Computed values

rev-vdW-DF2 gives a neutral Se-on-S antisite (next to 1 Ta and 2 W) in TaW3S4Se4 (Imm2) (24-atom cell, from the pure elements) (remark: doubtful: it includes the strain energy of another functional's geometry) a defect formation energy of 0.8 eV.
MACE-MPA-0 (machine-learned potential) gives a neutral N vacancy in ZrNbNO3 (P21) (24-atom cell, from the pure elements) a defect formation energy of 2.6 eV.
DFT-r2SCAN predicts that a (001) film of WNiSi (about 10 Å thick (on the ordered crystal's own axes)) has a density of states within about 0.2 eV of the Fermi level of 0.564 states/eV per atom.
DFT-HSE06 predicts that La2Ru3Co (R-3m) has a largest spin moment on one atom of 1.897 μB.
DFT-PBEsol predicts that a neutral Fe-on-Ta antisite (8-fold site) in Ta₃W₂Fe (P4/mmm) (24-atom cell) has a density of states within about 0.4 eV of the Fermi level of 0.730 states/eV per atom, a spin polarisation near the Fermi level of 23.97 %, a net spin moment of the cell of 3.545 μB and a largest spin moment on one atom of 1.490 μB.
optPBE-vdW predicts that a Zr₃Zn₂O(001) slab (P4₁32) (7.2 Å film) has a work function of 3.7 eV.
DFT-r2SCAN gives a CoCrP₂(010) slab (Pmc2₁) (11.5 Å film) a work function of 4.0 eV.
r²SCAN+SOC gives a Hg-for-Au substitution in L12 Au₃Cu (16.7% Hg) a density of states within about 0.4 eV of the Fermi level of 0.288 states/eV per atom.
DFT-PBEsol gives a neutral Rh-on-Pd antisite in Sc₄Rh₂PdZn (R-3m) (32-atom cell, from the pure elements) a defect formation energy of -0.2 eV.
WC gives Sc₂Zn₂Sn (C2/m) a density of states within about 0.4 eV of the Fermi level of 0.737 states/eV per atom.
DFT-PBEsol predicts that a TaRhGe(010) slab (Pnma) (5.7 Å film) has a surface energy of 2.7 J/m².
DFT-r2SCAN predicts that the (100) surface of Sc4GeS3 (I4/mmm) (13.1 Å film) has a work function of 3.2 eV.
DFT-PBEsol predicts that a SrYAuSe₃(010) slab (P2₁/m) (10.2 Å film) has an ionization potential of 5.2 eV.
PET-OMat-S+D3(BJ) (machine-learned potential) gives a Ga-for-Ca substitution in CaAl₂O₄ (P2₁/m) (1 in 4) a substitution energy of 5.6 eV.
BEEF-vdW gives a Hf-for-Ti substitution in ZrTi₆Sb₆ (P6/mmm) (1 in 12) (remark: doubtful: it includes the strain energy of another functional's geometry) a substitution energy of 0.4 eV.
rev-vdW-DF2 predicts that Bi₂In₂Sb₂Se₉ (C2/m) has a volume of 27 Å³ per atom.
rev-vdW-DF2 predicts that a neutral Hf-site vacancy in Hf₂Ti₂C₃N (R-3m) (32-atom cell, from the pure elements) (remark: doubtful: it includes the strain energy of another functional's geometry) has a defect formation energy of 8.7 eV.
DFT (LDA) predicts that a neutral interstitial H atom in Sr₃Bi₂ (R-3c) (30-atom cell, Bi-rich) (remark: doubtful: it includes the strain energy of another functional's geometry) has a defect formation energy of 0.5 eV.
DFT-HSE06 gives an As-for-Si substitution (5-fold site) in LaFeSi₂ (Cmcm) (1 in 16) a density of states within about 0.4 eV of the Fermi level of 0.346 states/eV per atom.
SevenNet-0 (machine-learned potential) predicts that a MnPd₂In(110) slab (Fm-3m) (4.5 Å film) has a surface energy of 0.9 J/m².
DFT-HSE06 predicts that a Mg₂Zn₃S₃Te₂(11-20) slab (R3m) (6.1 Å film) has an electron affinity of 3.0 eV.
DFT-r2SCAN predicts that a neutral Na interstitial in CsNaTlBi (R3m) (32-atom cell, from the pure elements) has a defect formation energy of 0.5 eV.
DFT-r2SCAN gives a Cr-for-Cu substitution (site 2 of 3) in γ-CuMoO₄ (1 in 6) a substitution energy of -3.9 eV.
SCAN gives Ca₆CuPd₂Au₃ (Cmmm) a calculated band gap of 0.0 eV.
DFT-PBEsol gives MgZnHf₄O₁₀ (Amm2) an energy of mixing from MgHf2O5 and ZnHf2O5 in the Cmcm structure of 0.110 meV/atom.
DD-RSH-CAM predicts that a neutral Al-site vacancy (site 5 of 5) in Ga₂Al₅P₄As₃ (P1) (28-atom cell) (remark: doubtful) has a net spin moment of the cell of 0.500 μB and a largest spin moment on one atom of 0.236 μB.
DFT-PBEsol gives a P-for-Hg substitution in stannite-type Cu₂HgSnTe₄ (1 in 4) a substitution energy of 1.8 eV.
DFT-HSE06 gives ZrPt₇Si₂ (I4/mmm) a density of states within about 0.2 eV of the Fermi level of 0.172 states/eV per atom.
DFT-PBEsol predicts that a Zr₃ZnN(110) slab (Cmcm) (12.7 Å film) has a surface energy of 2.2 J/m².
PET-OMAD-S+D3(BJ) (machine-learned potential) gives ZrS₂ (Cmc2₁) a volume of 21 Å³ per atom.
vdW-DF2 predicts that a Si₄CGe₃(11-20) slab (P3m1) (5.5 Å film) (remark: doubtful) has a density of states within about 0.2 eV of the Fermi level of 0.192 states/eV per atom.
DFT (LDA) gives HfV₈Mo₂W (P3m1) a calculated band gap of 0.0 eV.